| crystal | symmetry | method | result |
|---|---|---|---|
| K2LiInMo3O12 | P21 | hybrid DFT (HSE06) | theoretical least direct gap 5.35 eV; theoretical band gap with spin-orbit coupling 5.30 eV |
| NaScCrCl6 | C2/c | r²SCAN+U+rVV10 | other spins edge below the valence band top 2.29 eV; other spins edge above the conduction band bottom 0.46 eV |
| tetragonal CoGa3 | P4_2/mnm | DFT (r2SCAN) | mean Bader charge (Co) -0.57 e; mean Bader charge (Ga) 0.19 e |
| BaGaN | C2/m | DFT (r2SCAN) | bulk modulus 47 GPa |